Computed values

Q: What does GFN1-xTB (tight binding) give for Bi8Te3 (space group R-3m) (-1% biaxial strain in the (0001) plane)?
A: The cell volume per atom is 32.2 Å3/atom.

Q: What does r2SCAN+D3(BJ) give for tetragonal TiNbS (space group P4/nmm, no. 129)?
A: The cell volume per atom is 16.3 Å3/atom.